Within r²SCAN, AlSiW₆ in Pm3̄ is found to have a resistivity at 300 K of 19.8 μΩ cm. When LuO4V (I41/amd) is measured, the band gap is 3.8 eV (single crystal). Within SCAN0, scheelite-type LuO₄V is found to have a calculated band gap of 5.33 eV. Within SG4, Be2Cd2Se3Te in Pm is found to have an energy of formation of -0.40 eV per atom. Within r²SCAN, Ge₂HfO₈Zr in Cm is found to have a lattice constant a of 10.75 Å, a lattice constant b of 3.831 Å, a lattice constant c of 7.618 Å, a density of 6.149 g/cm³, a mean distance to the nearest neighbour of 1.910 Å and a β of the conventional cell of 110.8 °. PtSSe₃Ti in Pm (+1.5% equibiaxial strain in (100), other strain components zero) was studied in r²SCAN+D3(BJ), where its lowest optical phonon at the zone centre (negative if imaginary) equals 87.29 cm⁻¹. Within LDA+U, O₈SnSr₄Ti in C2/m (remark: doubtful) is found to have a mean electron mass of 2.25 electron masses. Within SevenNet-l3i5+D3(BJ) (machine-learned potential), GeSbSe₃ in R3̄ is found to have an energy of formation of -0.25 eV per atom. AlBiO₆Zn₂ in R3 (ε_biax = -2% in the (112̄0) plane) was studied in GGA-PBEsol (remark: doubtful), where its mean electronic relative permittivity equals 5.770 and its long-wavelength refractive index (mean over directions) equals 2.402.